Formula; Space group; Case; Method; Remark; Result
Au2Ba2Ge3Mg2Si; C2; -; LDA; doubtful: it includes the strain energy of another functional's geometry; mixing energy relative to BaMgAuSi2 and BaMgAuGe2 in the I-4m2 structure -1.566 meV atom⁻¹
Al4Co5Cr (110) surface; P4/mmm; 8.0 Å film; r2SCAN; -; magnetic moment 0.5 μ_B/atom
Mg2Rh6C; Fm-3m; (111) surface, 18.1 Å film; r2SCAN+D3(BJ); -; surface energy per unit area 2.4 J/m²
Ag3Cu2Sc; Imm2; -; MS-PBEl; -; average DOS within approximately ±0.4 eV of the Fermi level 0.527 states/eV per atom
P2ScZr; R-3m; -; r2SCAN; -; E_f -1.6 eV/atom
Ir2Ti2Y; -; thin (100)-oriented layer, about 8 Å thick (on the ordered crystal's own axes), with Rh for the outermost Ir; PBEsol; -; "avg. NN distance r_NN 2.517 Å; height difference Δz between the highest and lowest atoms 6.293 Å; nearest-neighbor distance between a substituted site and the rest of the film 2.342 Å"
MoPt3 (110) surface; Pmmm; 4.5 Å film; HSEsol; -; average DOS within approximately ±0.2 eV of the Fermi level 0.557 states/eV per atom
CaMg2Rh; Pnma; -; PBEsol; -; Debye temperature from elastic constants 310.7 K